Computed values

[HSEsol] LaVI5O16 (#14): theoretical band gap = 3.42 eV
[r2SCAN meta-GGA] PtSe2 (#164): theoretical band gap = 0.55 eV; vs experiment: PtSe2 (1T, P-3m1): band gap 0.62 eV (film, bilayer, scanning tunneling spectroscopy)